Calculated properties

unmodified WO₃(001) in the monoclinic phase, ordered monolayer of the sulfonic acid C18H38O3S (R-SO3H → RSO3* + H*, R = octadecyl, H* on a surface anion), molecules packed at 1.84 per nm², 1 to a cell | BEEF-vdW on rev-vdW-DF2 geometries (remark: not checked against measurements; protons moved, so the layer isn't quite the equation's product) | ΔE_rxn per molecule (vs uncoated surface + gas, negative if favourable): -1.89 eV
bare Mo(110) substrate, ordered monolayer of the phosphonic acid C6H6F9O3P (R-PO(OH)2 → RPO3H* + ½ H2, R = 1H,1H,2H,2H-perfluorohexyl), molecules packed at 2.38 per nm², 1 to a cell | optB88-vdW on rev-vdW-DF2 geometries (remark: not checked against measurements) | ΔE_rxn per molecule (vs uncoated surface + gas, negative if favourable): -3.46 eV
pristine α-Al₂O₃(0001), ordered monolayer of the phosphonic acid C11H25O4P (R-PO(OH)2 → RPO3H* + H*, R = 11-hydroxyundecyl, H* on a surface anion), molecules packed at 2.56 per nm², 1 to a cell | rev-vdW-DF2 (remark: not checked against measurements; protons moved, so the layer isn't quite the equation's product; includes a rearrangement of the surface) | ΔE_rxn per molecule (vs uncoated surface + gas, negative if favourable): -5.14 eV | grafting energy per unit area from the vapour onto the ungrafted surface (negative = favourable): -13.1 eV/nm²
bare Ru(0001) substrate, ordered monolayer of the thiol C12H10S (R-SH → RS* + ½ H2, R = biphenyl-4-yl), molecules packed at 3.97 per nm², 2 to a cell | BEEF-vdW on rev-vdW-DF2 geometries (remark: not checked against measurements) | ΔE_rxn per molecule (vs uncoated surface + gas, negative if favourable): -2.29 eV | bare-surface work function Φ_0: 5.24 eV
bare W(110), ordered monolayer of the thiol C11H22S (R-SH → RS* + ½ H2, R = undec-10-enyl), 4.04 molecules per nm², 2 per cell | BEEF-vdW on rev-vdW-DF2 geometries (remark: not checked against measurements) | ΔE_rxn per molecule (vs uncoated surface + gas, negative if favourable): -2.77 eV | bare-surface work function Φ_0: 5.07 eV
clean Cu₂O(111), ordered monolayer of the thiol C6H5F9S (R-SH → RS* + H*, R = 1H,1H,2H,2H-perfluorohexyl, H* on a surface anion), molecules packed at 2.15 per nm², 2 to a cell | rev-vdW-DF2 (remark: not checked against measurements; a non-stoichiometric surface may be more stable; includes a rearrangement of the surface) | ΔE_rxn per molecule (vs uncoated surface + gas, negative if favourable): -2.45 eV | grafting energy per unit area from the vapour onto the ungrafted surface (negative = favourable): -5.3 eV/nm²
bare wurtzite ZnO(10-10), ordered monolayer of the phosphonic acid C18H39O3P (R-PO(OH)2 → RPO3H* + H*, R = octadecyl, H* on a surface anion), molecules packed at 2.98 per nm², 1 to a cell | rev-vdW-DF2 (remark: not checked against measurements) | ΔE_rxn per molecule (vs uncoated surface + gas, negative if favourable): -4.51 eV | grafting energy per unit area from the vapour onto the ungrafted surface (negative = favourable): -13.5 eV/nm²
bare Cu(111), ordered monolayer of the thiol C6H6S (R-SH → RS* + ½ H2, R = phenyl), 3.64 molecules per nm², 1 per cell | optB88-vdW on rev-vdW-DF2 geometries (remark: not checked against measurements; without the metal adatoms that real thiolates bind) | ΔE_rxn per molecule (vs uncoated surface + gas, negative if favourable): -1.51 eV
bare Ta(110) substrate, ordered monolayer of the carboxylic acid C19H38O2 (R-COOH → RCOO* + ½ H2, R = octadecyl), molecules packed at 4.35 per nm², 1 to a cell | BEEF-vdW on rev-vdW-DF2 geometries (remark: not checked against measurements; a carboxylate has bent over, and binds through its carbon too) | ΔE_rxn per molecule (vs uncoated surface + gas, negative if favourable): -4.09 eV
bare Au(111) substrate, ordered monolayer of the thiol C10H5F17S (R-SH → RS* + ½ H2, R = 1H,1H,2H,2H-perfluorodecyl), molecules packed at 2.29 per nm², 1 to a cell | optB88-vdW on rev-vdW-DF2 geometries (remark: not checked against measurements; without the metal adatoms that real thiolates bind; without the herringbone reconstruction) | ΔE_rxn per molecule (vs uncoated surface + gas, negative if favourable): -1.70 eV
H–Si(111) (one H on each surface Si), ordered monolayer of the alkene C8H8 (Si-H* + R-CH=CH2 → Si-CH2CH2R*, R = phenyl), molecules packed at 3.91 per nm², 2 to a cell | optB88-vdW on rev-vdW-DF2 geometries (remark: not checked against measurements) | ΔE_rxn per molecule (vs uncoated surface + gas, negative if favourable): -1.81 eV
unmodified HfO₂(-111) in the monoclinic phase, ordered monolayer of the carboxylic acid C3H6O2 (R-COOH → RCOO* + H*, R = ethyl, H* on a surface anion), molecules packed at 4.58 per nm², 2 to a cell | rev-vdW-DF2 (remark: not checked against measurements) | ΔE_rxn per molecule (vs uncoated surface + gas, negative if favourable): -2.14 eV | grafting energy per unit area from the vapour onto the ungrafted surface (negative = favourable): -9.8 eV/nm²
bare Ag(111) substrate, ordered monolayer of the thiol C6H6S (R-SH → RS* + ½ H2, R = phenyl), molecules packed at 4.63 per nm², 2 to a cell | rev-vdW-DF2 (remark: not checked against measurements; without the metal adatoms that real thiolates bind) | ΔE_rxn per molecule (vs uncoated surface + gas, negative if favourable): -0.99 eV | grafting energy per unit area from the vapour onto the ungrafted surface (negative = favourable): -4.6 eV/nm²
bare Co(0001), ordered monolayer of the phosphonic acid C12H27O3P (R-PO(OH)2 → RPO3* + H2, R = dodecyl), 4.76 molecules per nm², 1 per cell | rev-vdW-DF2 (remark: not checked against measurements) | ΔE_rxn per molecule (vs uncoated surface + gas, negative if favourable): -2.34 eV | grafting energy per unit area from the vapour onto the ungrafted surface (negative = favourable): -11.1 eV/nm² | bare-surface work function Φ_0: 5.22 eV
bare Pt(111) substrate, ordered monolayer of the thiol C6H6S (R-SH → RS* + ½ H2, R = phenyl), molecules packed at 3.75 per nm², 1 to a cell | r²SCAN+rVV10 on rev-vdW-DF2 geometries (remark: not checked against measurements) | ΔE_rxn per molecule (vs uncoated surface + gas, negative if favourable): -1.99 eV | bare-surface work function Φ_0: 5.85 eV
bare Ir(111) substrate, ordered monolayer of the phosphonic acid C12H27O3P (R-PO(OH)2 → RPO3H* + ½ H2, R = dodecyl), molecules packed at 5.24 per nm², 1 to a cell | r²SCAN+rVV10 on rev-vdW-DF2 geometries (remark: not checked against measurements; a thicker slab probably binds a little more strongly) | ΔE_rxn per molecule (vs uncoated surface + gas, negative if favourable): -2.37 eV
α-SiO₂(0001) (quartz) bearing 9.7 geminal Si-OH groups per nm², ordered monolayer of the aminosilane C14H16F17NSi (O-H* + R-SiMe2(NMe2) → O-SiMe2R* + HNMe2, R = 1H,1H,2H,2H-perfluorodecyl), molecules packed at 3.25 per nm², 2 to a cell | rev-vdW-DF2 (remark: not checked against measurements) | ΔE_rxn per molecule (vs uncoated surface + gas, negative if favourable): -0.11 eV | grafting energy per unit area from the vapour onto the ungrafted surface (negative = favourable): -0.4 eV/nm²
clean TiN(100), ordered monolayer of the phosphonic acid C10H6F17O3P (R-PO(OH)2 → RPO3H* + ½ H2, R = 1H,1H,2H,2H-perfluorodecyl), molecules packed at 2.8 per nm², 1 to a cell | rev-vdW-DF2 (remark: not checked against measurements) | ΔE_rxn per molecule (vs uncoated surface + gas, negative if favourable): -3.35 eV | grafting energy per unit area from the vapour onto the ungrafted surface (negative = favourable): -9.4 eV/nm² | bare-surface work function Φ_0: 3.20 eV
bare monoclinic ZrO2(-111), ordered monolayer of the carboxylic acid C13H26O2 (R-COOH → RCOO* + H*, R = dodecyl, H* on a surface anion), 2.25 molecules per nm², 1 per cell | r²SCAN+rVV10 on rev-vdW-DF2 geometries (remark: not checked against measurements) | ΔE_rxn per molecule (vs uncoated surface + gas, negative if favourable): -3.52 eV
clean anatase TiO₂(101) surface, ordered monolayer of the carboxylic acid C12H24O2 (R-COOH → RCOO* + H*, R = undecyl, H* on a surface anion), molecules packed at 5.17 per nm², 2 to a cell | rev-vdW-DF2 (remark: not checked against measurements) | ΔE_rxn per molecule (vs uncoated surface + gas, negative if favourable): -2.07 eV | grafting energy per unit area from the vapour onto the ungrafted surface (negative = favourable): -10.7 eV/nm²
β-Si₃N₄(0001) surface bearing 6.0 OH and 6.0 NH per square nanometer, ordered monolayer of the silanetriol C2H8O3Si (O-H* + R-Si(OH)3 → O-Si(OH)2R* + H2O, R = ethyl), molecules packed at 2 per nm², 1 to a cell | optB88-vdW on rev-vdW-DF2 geometries (remark: not checked against measurements; the silanes aren't cross-linked) | ΔE_rxn per molecule (vs uncoated surface + gas, negative if favourable): -0.96 eV
bare rutile SnO2(110), ordered monolayer of the thiol C4H10S (R-SH → RS* + H*, R = butyl, H* on a surface anion), molecules packed at 3.11 per nm², 2 to a cell | optB88-vdW on rev-vdW-DF2 geometries (remark: not checked against measurements; sensitive to the slab's thickness) | ΔE_rxn per molecule (vs uncoated surface + gas, negative if favourable): -2.24 eV